fcc Cu Σ9 (221)[1-10] symmetrical tilt grain boundary with O impurity, Γ = 1/0.77 atoms/nm² by RPBE (remark: only its sign in r2SCAN was checked against measurements) -> Rice-Wang change in the work of separation per solute atom (negative if embrittling) (solute left where the cleavage finds it) -1.01 eV
bcc Mo Σ5 (001) twist grain boundary containing P, Γ = 1/0.99 atoms/nm² by RPBE (remark: only its sign in r2SCAN was checked against measurements) -> Rice-Wang change in the work of separation per solute atom (negative if embrittling) (solute at its most stable site on either fracture surface) -1.93 eV
Ta at the (11-22)[1-100] symmetric tilt grain boundary of hcp Ru, Γ = 1/0.95 atoms/nm² by GGA-PBEsol (remark: only its sign in r2SCAN was checked against measurements) -> Rice-Wang change in the work of separation per solute atom (negative if embrittling) (solute at its most stable site on either fracture surface) -0.02 eV